Task: estimate the r2SCAN+rVV10 result for Cu2InAlTe4 (I-42m, tetragonal).
Answer: mass density 5.69 g cm⁻³, formation energy with respect to competing phases 3 meV per atom and cohesive energy per atom 3.43 eV/atom

Task: estimate the r2SCAN+rVV10 result for Zn4(P2S6)3 (C2/m, monoclinic).
Answer: mass density 2.72 g cm⁻³, formation energy with respect to competing phases -7 meV per atom and cohesive energy per atom 3.43 eV/atom

Task: estimate the r2SCAN+rVV10 result for Ca5Sn2As6 (Pbam, orthorhombic).
Answer: mass density 4.46 g cm⁻³, formation energy with respect to competing phases -17 meV per atom and cohesive energy per atom 3.85 eV/atom

Q: What does r2SCAN give for Li2AgAl2 (R-3m, rhombohedral)?
A: The mass density is 3.84 g cm⁻³, the formation energy with respect to competing phases is -13 meV per atom, the cohesive energy per atom is 2.87 eV/atom and the DOS at EF is 0.17 per eV per atom.

Task: estimate the r2SCAN result for YMoN2 (P-1, triclinic).
Answer: mass density 7.44 g cm⁻³, formation energy with respect to competing phases 160 meV per atom and cohesive energy per atom 5.98 eV/atom

Q: What does r2SCAN give for LaTiTaO6 (Pna21, orthorhombic)?
A: The mass density is 6.80 g cm⁻³, the formation energy with respect to competing phases is -20 meV per atom and the cohesive energy per atom is 7.21 eV/atom.

Q: What does r2SCAN give for Th7Ir3 (P63mc, hexagonal)?
A: The mass density is 13.18 g cm⁻³, the formation energy with respect to competing phases is -50 meV per atom, the cohesive energy per atom is 7.00 eV/atom and the DOS at EF is 1.06 per eV per atom.

Q: What does r2SCAN+rVV10 give for Cd4GeSe6 (Cc, monoclinic)?
A: The mass density is 5.69 g cm⁻³, the formation energy with respect to competing phases is 1 meV per atom and the cohesive energy per atom is 2.94 eV/atom.
When it is measured, the density is 5.57 g/cm³ (monoclinic, experimental density).

Q: What does r2SCAN give for ScGa (Pm-3m)?
A: The mass density is 5.11 g cm⁻³, the formation energy with respect to competing phases is 52 meV per atom, the cohesive energy per atom is 4.07 eV/atom and the DOS at EF is 0.39 per eV per atom.

Q: What does r2SCAN+rVV10 give for Ti3SnO8 (P2, monoclinic)?
A: The mass density is 5.11 g cm⁻³, the formation energy with respect to competing phases is 16 meV per atom and the cohesive energy per atom is 6.42 eV/atom.

Q: What does r2SCAN give for YGe2 (Cmmm, orthorhombic)?
A: The mass density is 6.07 g cm⁻³, the formation energy with respect to competing phases is 75 meV per atom, the cohesive energy per atom is 4.57 eV/atom and the DOS at EF is 0.28 per eV per atom.

Q: What does r2SCAN give for LiGeBO4 (I-4, tetragonal)?
A: The mass density is 3.67 g cm⁻³, the formation energy with respect to competing phases is -16 meV per atom and the cohesive energy per atom is 5.55 eV/atom.

Q: What does r2SCAN give for α-quartz-type BeF2?
A: The mass density is 2.40 g cm⁻³, the formation energy with respect to competing phases is -2038 meV per atom and the cohesive energy per atom is 5.36 eV/atom.
Measurements on BeF2 (amorphous) find a density of 1.986 g/cm³ (298 K). Measurements on BeF2 (cristobalite) find a cohesive energy of 4.94 eV per atom.

Q: What does r2SCAN give for SrGe2 (I41/amd, tetragonal) (no spin)?
A: The mass density is 5.07 g cm⁻³, the cohesive energy per atom is 3.72 eV/atom and the DOS at EF is 0.363 per eV per atom.

Task: estimate the r2SCAN result for CsNaHfTe3 (Cmcm).
Answer: mass density 5.59 g cm⁻³, formation energy with respect to competing phases 141 meV per atom and cohesive energy per atom 3.54 eV/atom

Task: estimate the r2SCAN+rVV10 result for RbYTe2 (P63/mmc, hexagonal).
Answer: mass density 4.85 g cm⁻³, formation energy with respect to competing phases -137 meV per atom and cohesive energy per atom 4.20 eV/atom

Task: estimate the r2SCAN result for Pr3Pt8Ga3 (Immm, orthorhombic).
Answer: mass density 13.37 g cm⁻³, formation energy with respect to competing phases 132 meV per atom and DOS at EF 0.52 per eV per atom

Q: What does r2SCAN+U give for Co3V2O8 (Cmce)?
A: The mass density is 4.69 g cm⁻³ and the formation energy with respect to competing phases is -27 meV per atom.
In the lab, it shows a density of 4.69 g/cm³ (orthorhombic stable form, X-ray density, X-ray diffraction).

Task: estimate the r2SCAN+rVV10 result for Sc5Te8 (C2/m, monoclinic).
Answer: mass density 5.28 g cm⁻³, formation energy with respect to competing phases 29 meV per atom, cohesive energy per atom 4.52 eV/atom and DOS at EF 0.28 per eV per atom

Q: What does r2SCAN+U give for CuHgMn2O6 (C2/m, monoclinic)?
A: The mass density is 6.04 g cm⁻³ and the formation energy with respect to competing phases is 12 meV per atom.

Q: What does r2SCAN give for PrCu2Si2 (I4/mmm, tetragonal)?
A: The mass density is 6.49 g cm⁻³, the formation energy with respect to competing phases is -71 meV per atom and the DOS at EF is 0.24 per eV per atom.

Q: What does r2SCAN+U give for FeCrWO6 (P42nm, tetragonal)?
A: The mass density is 6.77 g cm⁻³ and the formation energy with respect to competing phases is 5 meV per atom.

Q: What does r2SCAN give for TmCoGe2 (Cmcm, orthorhombic)?
A: The mass density is 9.09 g cm⁻³, the formation energy with respect to competing phases is 34 meV per atom and the DOS at EF is 0.41 per eV per atom.

Q: What does r2SCAN give for CaEr2Fe4Ge4 (Immm, orthorhombic)?
A: The mass density is 7.61 g cm⁻³, the formation energy with respect to competing phases is 63 meV per atom and the DOS at EF is 0.43 per eV per atom.